DFT results

## uncovered TiN(100) surface, reaction AlCl3 → AlCl2* + Cl* (dissociative adsorption), 1.16 nm² surface cell
r2SCAN+rVV10 results
Bader charge of the reacting Ti atom at the transition state: 1.91 e
Bader charge of the reacting N atom at the transition state: -1.99 e
Bader charge of the reacting Al atom at the transition state: 1.66 e
Bader charge of the reacting Cl atom at the transition state: -0.72 e

## bare anatase TiO2(001) surface, etch step *TiCl + HCl(g) → *TiCl-Cl + H (on 1 O) (HCl splitting its H-Cl bond; once the site has reacted with 1 HCl), 1.28 nm² surface cell
r2SCAN+rVV10 results
remark: the saddle covers only a later part of the step; the surface is metastable, as it has a lower form
Bader charge of the reacting Ti atom at the transition state: 2.30 e
Bader charge of the reacting O atom at the transition state: -1.14 e
Bader charge of the reacting Cl atom at the transition state: -0.45 e
Bader charge of the reacting H atom at the transition state: 0.43 e

## amorphous Ta2O5 with 4.7×10¹⁴ OH/cm², reaction O-Ti(NMe2)3* + H2O → O-Ti(NMe2)2(OH)* + HNMe2 (co-reactant's ligand exchange; following O-H* + Ti(NMe2)4 → O-Ti(NMe2)3* + HNMe2; the grafted Ti is bonded to two O and one OH of the surface), 1.27 nm² surface cell
r2SCAN+rVV10 results
remark: one patch of a glass that a learned potential made; other bonds change too
Bader charge of the reacting Ti atom at the transition state: 2.11 e
Bader charge of the reacting N atom at the transition state: -1.19 e